Simulation summary

ScTiTaO$_6$ in P4$_2$nm / PBEsol / elastic constant C13 146.9 GPa / elastic constant C33 462.7 GPa / elastic constant C44 95.26 GPa / Poisson's ratio (Hill average) 0.299 / longitudinal speed of sound in a polycrystal 7.616 km/s / transverse speed of sound in a polycrystal 4.077 km/s